Computed values

| Compound | System | Functional | Remark | Result |
|---|---|---|---|---|
| gas-phase reaction WF6 + B(OH)(OSiH3)2 → W(OB(OSiH3)2)F5 + HF | second reactant: a molecular model of boron's hydroxyl; surface modeled: silica | transition-state theory with Eckart tunneling on ωB97M-V//ωB97X-D3(BJ) | not checked against measurements | log10(k∞/cm³ molecule⁻¹ s⁻¹) at 100 °C -26.6; log10(k∞/cm³ molecule⁻¹ s⁻¹) at 200 °C -24.2; log10(k∞/cm³ molecule⁻¹ s⁻¹) at 300 °C -22.6; log10(k∞/cm³ molecule⁻¹ s⁻¹) at 400 °C -21.5 |
| InGaZnO4 (amorphous, low density, 5.53 g/cm³) | In atom (bonded to 5 O; 3.87 Å from the defect) at an O vacancy (charge 0; the missing O was bonded to 2 In and 1 Ga; nearest metals In at 1.5 Å, In at 2.0 Å, Ga at 2.9 Å, Ga at 3.2 Å and In at 3.2 Å) | LAK on r2SCAN geometries | such values missed their lab check, which had only other elements; a learned potential made the glass | C_Q (e²qQ/h) of ¹¹⁵In -226 MHz |
| Ruddlesden-Popper Sr3Ti2O7 with 2 La for Sr and 2 Na for Sr in 2 formula units | lowest arrangement found, stress-free, space group Cc, the ideal Ruddlesden-Popper cell's axes a ≤ b, single domain at 0 K and fixed strain | DFT (LDA) | the same calculation in r2SCAN+rVV10 missed its lab check; the cell is polar, so this may be a frozen ferroelectric's response | b-axis large-signal dielectric constant κ for a ±1 MV/cm field swing 69.8; induced polarization along b at 1 MV/cm (stiffer sense) 5.84 μC/cm2; charged energy density for a b-axis field of 1 MV/cm with the dielectrically stiffer polarity 2.82 J/cm³; induced dipole moment per unit volume at 1 MV/cm along the dielectrically softer sense of b 6.34 μC/cm2; energy stored per unit volume in a 1 MV/cm field along the softer of the ±b directions 3.13 J/cm³ |
| interfacial Co at coincident Cu(111)/Ru(0001) | Γ = 1/0.72 atoms/nm², 13:12 interface supercell, twisted by 16.1°, Ru lattice strained -2.7% and -2.7% | DFT (r2SCAN) | this method missed its lab check; an idealized interface, with no sites tried inside the Ru; the conductor would break within itself first | free-surface minus interface segregation energy per solute atom (Rice-Wang, negative = embrittling), with the solute on the Ru fracture surface 0.69 eV; solute-induced change in work of separation, with the solute on the Ru side after fracture 0.15 J/m2 |
| reaction Al(CH3CH(CH2)CH3)2(Cp)* → Al(CH3CH(CH2)CH3)(Cp)* + CH3CH(CH2)CH3* on Al-terminated Al3Ti(110) | - | RPBE//rev-vdW-DF2 | the path may rise further; only an estimate, as no saddle converged; the reactant is unbound in this method, so this means little | energy barrier for the surface reaction from the adsorbed initial state 1.03 eV |
| decomposition of adsorbed CH3NH2 to adsorbed CH2NH2 and adsorbed H on the silicon-terminated (10-11) face of hexagonal MoSi2 | - | RPBE//rev-vdW-DF2 | not checked against measurements; the surface itself rearranges | ΔEr (each adsorbed species calculated separately) 0.30 eV |
| non-crystalline Al2SiO5 | one H2O molecule, at rest in the lowest-energy site of one cell, centered 2.35 Å from the nearest atom of the pristine glass, shortest contact H–O 1.55 Å | r2SCAN+rVV10 | a learned potential made the glass; for the intact gas, which may also react with the glass | highest harmonic vibrational wavenumber of the guest in the rigid glass 3680 cm-1; 2nd highest harmonic frequency from the guest-only partial Hessian 2620 cm-1; ω_harm of the guest (3rd highest mode, fixed host) 1630 cm-1; 4th highest harmonic frequency of the guest (host atoms fixed) 910 cm-1; 5th highest harmonic frequency of the guest (host atoms fixed) 850 cm-1; 6th highest harmonic frequency of the guest (host atoms fixed) 510 cm-1 |
| amorphous SiO2 layer between (001)-oriented TaN electrodes with an additional 4.0 oxygen atoms per square nanometre | N atom (bonded to 5 Ta at 2.14 to 2.30 Å; in the electrode's outer plane) in a stack | r2SCAN ΔSCF | atoms' shifts narrowly missed their lab check; one small model of the interface | XPS binding energy of N 1s with respect to the Fermi level, calibrated to a single experimental line 397.41 eV; N 1s core-level shift (CLS) with respect to the mean line inside the electrode -0.63 eV |